First-principles data

compound & space group & system & functional & remark & result \\
\hline
Fe6Ga & No. 166 & - & HSE & - & DOS near EF (about ±0.2 eV) 0.442 states/eV per atom; electron spin polarization in an energy window around EF -48.01 %; highest spin magnetic moment among all atomic sites 3.013 μ_B \\
Al5As2N3 & No. 5 & - & MS-PBEl & - & cell volume per atom 14.5 A^3/atom \\
Ca4Mg & No. 87 & neutral antisite Mg on the Ca sublattice, 25-atom supercell & r²SCAN & - & mean outward NN displacement Δr around the defect -0.100 Å; largest atomic shift in the host crystal 0.208 Å \\
Cu4Zn3 & No. 148 & - & WC & - & DOS near EF (about ±0.4 eV) 0.272 states/eV per atom \\
CuGeSr & No. 198 & Pd substituting for Cu, 1 in every 8 substituted & GGA-PBEsol & - & ΔE_sub -0.97 eV \\
RhPCl2 & P3m1 & sheet, 1 layer & HSE06+D3 & doubtful & ionization potential (IP) 7.81 eV \\
PS2Y3 & No. 164 & - & r²SCAN & - & DOS near EF (about ±0.4 eV) 0.351 states/eV per atom \\
SrCa3Ag4 & Pmm2 & neutral Sr-on-Ca antisite (site 3 of 3), 32-atom cell & GGA-PBEsol & - & DOS near EF (about ±0.4 eV) 0.554 states/eV per atom \\
AlRu2Ta3(110) slab & No. 123 & film 8.4 angstroms in thickness & GGA-PBEsol & - & specific surface energy 2.33 J m-2 \\
tellurobismuthite (bismuth(III) telluride) & - & Se substituting for Bi, 1 in every 14 substituted & GGA-PBEsol & doubtful: it includes the strain energy of another functional's geometry & ΔE_sub 1.57 eV \\
ScZn6Zr2 & - & (10-10) thin film, ~13 Å slab cut parallel to the {11-20} planes of the hexagonal parent structure & BEEF-vdW & - & work function Φ 4.53 eV \\
CuRu6Ta5(001) slab & No. 71 & film 19.7 angstroms in thickness & r2SCAN+D3(BJ)+SOC & doubtful: it includes the strain energy of another functional's geometry & specific surface energy 3.07 J m-2 \\
Ge2WZr2 & No. 127 & Ta substituting for Zr, 1 in every 12 substituted & r2SCAN+SOC & - & DOS near EF (about ±0.4 eV) 0.330 states/eV per atom \\
NbW3C4 & Fmm2 & - & RPA@r2SCAN & - & mixing energy relative to WC and NbC in the P-6m2 structure 15.07 meV atom⁻¹ \\
CaGaLaS4 & No. 11 & - & HSE & - & density ρ 3.785 g/cc; mean NN distance 2.413 Å; lattice parameter a 6.601 Å; unit-cell parameter b 6.670 Å; c-axis lattice parameter 7.863 Å; interaxial angle β in the conventional cell 107.2 deg \\
BaCa6Mg2 & No. 123 & neutral missing Mg atom, 36-atom supercell & optPBE-vdW & - & DOS near EF (about ±0.4 eV) 1.272 states/eV per atom \\
Ag3GeS4 & No. 121 & neutral missing Ge atom, supercell size: 32 atoms, reference: pure elements & LDA & - & defect formation energy 3.85 eV \\
Zn2Cu3NiSe8 & Imm2 & - & PET-OMat-S (machine-learned potential) & - & bulk elastic modulus 75 GPa \\
Hf2MgNi9 & No. 123 & W substituting for Hf, 1 in every 8 substituted & LDA & - & DOS near EF (about ±0.4 eV) 0.853 states/eV per atom; electron spin polarization in an energy window around EF -2.42 %; M_tot per cell 0.491 μ_B; highest spin magnetic moment among all atomic sites 0.048 μ_B \\
AgCuHfIn(110) slab & No. 216 & film 9.2 angstroms in thickness & HSE & doubtful: it includes the strain energy of another functional's geometry & specific surface energy 1.35 J m-2 \\
AlY4Zn3 & No. 166 & - & HSEsol & - & DOS near EF (about ±0.2 eV) 0.614 states/eV per atom \\
BeCd3Mg2Te6 & No. 156 & Sb substituting for Te (site 3 of 6), x_Sb = 4.17% & HSE & - & theoretical energy of the lowest unoccupied state relative to the highest occupied state 0.000 eV \\
Rh3Ni4 & I4/mmm & (001) surface, 12.2 Å film & LDA & doubtful: it includes the strain energy of another functional's geometry & specific surface energy 3.11 J m-2 \\
ErTl(110) slab & No. 221 & film 10.6 angstroms in thickness & r²SCAN & doubtful: the cells may be in different spin or electronic states, so their differences needn't come from the stated change & DOS near EF (about ±0.2 eV) 1.886 states/eV per atom; electron spin polarization in an energy window around EF -66.60 %; highest spin magnetic moment among all atomic sites 2.709 μ_B \\